Compound	Functional	Remark	Segregation energy, E_seg, with respect to the most stable bulk site in Rh (negative for attraction) [eV]
GB diffusion of Bi in the Σ5 (310)[001] symmetric tilt GB of fcc Rh	r2SCAN	this method missed its lab check	-1.15